Calculations on monoclinic FeCoPdNi (P2/m, No. 10) (+1% isotropic strain within the (001) plane) with DFT (PBEsol) yield a lattice constant a of 4.389 Å, a lattice constant b of 2.637 Å, a lattice constant c of 4.387 Å, a density of 9.630 g/cm³, a mean distance to the nearest neighbour of 2.559 Å and a shortest distance from Ni to its first shell of neighbours of 2.559 Å.

With DFT (PBEsol), we obtain for monoclinic Zr4Pt4SnGeSi2 (Pm, No. 6) a volume of 19.4 Å³ per atom.

With PBEsol+DMFT, we obtain for monoclinic VPtSe3Te (C2/m, No. 12) a largest lasting moment of a d shell in the paramagnet of 1.485 μB, a largest instantaneous moment of a d shell of 2.226 μB and a mass enhancement of the quasiparticles of 2.849.

Calculations on Pb3O4 (Pbam) (+1% biaxial strain in the (001) plane, other dimensions held) with HSE06 hybrid DFT yield a mean electron mass of 0.48 electron masses.

Calculations on tetragonal HfMnAg (I4mm, No. 107) with DFT (PBEsol) yield a volume of 16.7 Å³ per atom.

With rev-vdW-DF2, we obtain for monoclinic ZrWS3Se (Pm, No. 6) a volume of 20.2 Å³ per atom.

Calculations on rhombohedral NiCr2SnO6 (R3, No. 146) with rigid-ion Morse (force field) yield a volume of 10.5 Å³ per atom.

With PET-OMat-S (machine-learned potential), we obtain for trigonal KYCoCl6 (P312, No. 149) an elastic constant C44 of 5.95 GPa, a Poisson's ratio (Hill average) of 0.306, a longitudinal speed of sound in a polycrystal of 3.216 km/s, a transverse speed of sound in a polycrystal of 1.700 km/s and an elastic Debye temperature of 182.4 K.

With HSE06 hybrid DFT, we obtain for K2NaLaF6 (I4/m) (+0.75% biaxial strain in the (001) plane) a computed smallest direct gap of 8.309 eV.

Calculations on triclinic Au4AlGa3Te8 (P1, No. 1) with DFT (PBEsol) yield a volume of 29.5 Å³ per atom.

With DFT-LDA, we obtain for monoclinic TiPdZn6 (C2/m, No. 12) a density of states within about 0.2 eV of the Fermi level of 0.569 states/eV per atom.

With DFT (PBEsol), we obtain for monoclinic MnCoFe2Ni2 (P2/m, No. 10) (with the lattice vectors of MnCoPt2Ni2) a spin polarisation near the Fermi level of -52.13 % and a largest spin moment on one atom of 3.228 μB.

With DFT (PBEsol), we obtain for Ag3NbSe3Te (R3m) a volume of 28.7 Å³ per atom.

Calculations on LuSe5 (Cmcm) (+1.5% biaxial strain in the (010) plane) with r2SCAN+D3(BJ) yield a longest distance from Se to its first shell of neighbours of 3.014 Å and a strain normal to the (010) plane of -1.034 %.

With r2SCAN+rVV10, we obtain for trigonal Ni2Ga2Se5 (P-3m1, No. 164) a lowest optical phonon at the zone centre (negative if imaginary) of 31.19 cm⁻¹.

With r2SCAN meta-GGA, we obtain for orthorhombic Ni2AgAl5 (Imm2, No. 44) an energy of formation of -0.19 eV per atom.

With DFT (PBEsol), we obtain for tetragonal NiCo3 (P4/mmm, No. 123) (remark: doubtful) a density of states within about 0.2 eV of the Fermi level of 1.312 states/eV per atom.

With DFT (PBEsol), we obtain for orthorhombic RbNa2Bi (Pmmn, No. 59) a volume of 37.4 Å³ per atom.

With TASK, we obtain for monoclinic C14H20CuF12N2O2 (P2/c, No. 13) (at p = 1.5 GPa) a computed band gap of 1.48 eV.

Calculations on tetragonal GdZnAsO (P4/nmm, No. 129) with LDA+U+SOC yield a largest spin moment on one atom of 6.815 μB and a largest orbital moment on one atom, in size of 0.015 μB.

With r2SCAN+rVV10, we obtain for Sc2CoIn8 (P4/mmm) an energy of formation of -0.32 eV per atom.

With DFT (PBEsol), we obtain for rhombohedral Mo7Co (R-3m, No. 166) (remark: not the ground state) a bulk modulus of 266 GPa.

Calculations on hexagonal Co4Fe3Pd (P-6m2, No. 187) with rSCAN yield a net moment of 1.98 μB per atom.

Calculations on monoclinic FeCoPd4Mn10 (C2/m, No. 12) with PET-OMat-S (machine-learned potential) (remark: without LO-TO splitting) yield a top optical phonon of 272 cm⁻¹.